crystal, symmetry, theory, remark, result
Al5GaTi4, "P4/m, #83", DFT-r2SCAN, -, bulk resistivity times mean free path along the axis where the product is largest 16.4 ×10⁻¹⁶ Ω m²
TlCuSeO5H, "P21/m, #11", r2SCAN+U, -, largest on-site spin moment (sphere-integrated) 0.74 Bohr magnetons; average spin splitting in the highest 1 eV of occupied states 0.038 eV; mean spin-splitting energy over the first 1 eV of the unoccupied bands 0.010 eV; energy difference E_non-AM − E_AM between the most stable non-altermagnetic and altermagnetic orders -0.2 meV per magnetic atom
CaYF5, C2/c, DFT-HSE06, -, computed band gap 9.44 eV
ZnAu4Mg5, "P4/mmm, #123", DFT-r2SCAN, -, interband part of Im ε(ω) at a photon energy of 3 eV 2.7; interband part of Im ε(ω) at a photon energy of 5 eV 2.7
Nd3MnBi5, P63/mcm, r2SCAN+rVV10, -, interband part of Im ε(ω) at a photon energy of 3 eV 16; interband part of Im ε(ω) at a photon energy of 5 eV 7.9
AlGaNi4La2, "P-3m1, #164", DFT-r2SCAN, "metallic, and in good metals electrons carry most of the heat", "B/G 2.61; longitudinal wave speed c_L 4.42 km s⁻¹; v_t 2.23 km s⁻¹; average acoustic velocity 2.50 km s⁻¹; Debye temp. 282 K; κ_L,min 0.71 W/m·K"
Co6Ti5Sc, "Immm, #71", DFT-r2SCAN, -, bulk resistivity times mean free path along the axis where the product is largest 15.3 ×10⁻¹⁶ Ω m²; transport spin polarization P_t 49 %
Rh2BiSb, P-6m2, DFT-r2SCAN, -, density of states at the Fermi level with spin-orbit coupling 0.54 per eV per atom
CuYKBr5, "C2/c, #15", r2SCAN+rVV10, -, ΔE_f -1.62 eV per atom
Li2Fr2P2S6, "C2/m, #12", r2SCAN + spin-orbit coupling, -, spin splitting of the valence band 0.00 meV; spin-splitting coefficient α_VB 0.00 eV Å; conduction-electron spin splitting 0.00 meV; coefficient α of the linear-in-k spin splitting in the conduction band 0.00 eV Å
Ca2Zn3Ga5, Ibam, DFT-r2SCAN, -, bulk resistivity times mean free path along the axis where the product is largest 17.7 ×10⁻¹⁶ Ω m²
IrNiNb, "P63/mmc, #194", DFT-r2SCAN, -, bulk resistivity times mean free path along the axis where the product is largest 41.2 ×10⁻¹⁶ Ω m²
C14H16MnN2O6, "P21/c, #14", r2SCAN+rVV10, -, ΔE_f -0.45 eV per atom
Ba(OH)2·H2O, "Pmc21, #26", r2SCAN+rVV10, -, valence band DOS mass 4.1 mₑ; N_V (300 K) 2.1e+20 cm^-3; splitting of the top two valence bands 0.27 eV
MnSr2As2, "Ibam, #72", r2SCAN+rVV10, -, "B/G 1.84; longitudinal wave speed c_L 4.28 km s⁻¹; v_t 2.40 km s⁻¹; average acoustic velocity 2.67 km s⁻¹; Debye temp. 266 K; κ_L,min 0.56 W/m·K"
SnCuKTe3, "P21/m, #11", r2SCAN+rVV10, -, mean atoms-in-molecules (AIM) charge on K 0.80 e; mean atoms-in-molecules (AIM) charge on Cu 0.19 e; mean atoms-in-molecules (AIM) charge on Sn 0.91 e; mean atoms-in-molecules (AIM) charge on Te -0.63 e
Y4CS3, "Cmmm, #65", DFT-r2SCAN, -, reflectance trough wavelength 390 nm; reflectance at the dip 16 %
UAc2K2S6, "C2/m, #12", r2SCAN+rVV10, -, electron occupation of the 5f subshell per uranium atom 2.9; mean energy of the filled uranium 5f states measured from the valence band edge -0.80 eV; electron occupation of the 3p subshell per sulfur atom 4.7; mean energy of the filled sulfur 3p states measured from the valence band edge -2.51 eV
Al3Ni12V, "P4/mmm, #123", DFT-r2SCAN, -, ΔE_f -0.39 eV per atom
Ni3Zr3As4, "I-43d, #220", r2SCAN shifted to the HSE06 gap, -, zero-frequency electronic refractive index 4.80; optical dielectric constant 23.1; refractive index at 589 nm 4.98; direct optical absorption onset E_onset at 1 μm⁻¹ 1.27 eV; computed absorption onset relative to the band gap 0.17 eV; direct optical absorption onset E_onset at 10 μm⁻¹ 1.55 eV
Ni4ZrHf2Ge2Si2, "Immm, #71", DFT-r2SCAN, -, incompressibility 178 GPa
PuFeAl, C2/m, DFT-r2SCAN, -, shortest Pu–Fe bond length 2.39 Å; shortest Fe–Al bond length 2.52 Å
ScVO8Se2, "P21/c, #14", DFT-r2SCAN, -, computed band gap 3.03 eV
Pd8Zn2Si, Immm, DFT-r2SCAN, -, interband part of Im ε(ω) at a photon energy of 0.5 eV 66; interband part of Im ε(ω) at a photon energy of 0.75 eV 43; interband part of Im ε(ω) at a photon energy of 1 eV 35; interband part of Im ε(ω) at a photon energy of 1.25 eV 33; interband part of Im ε(ω) at a photon energy of 1.5 eV 32; interband part of Im ε(ω) at a photon energy of 2 eV 20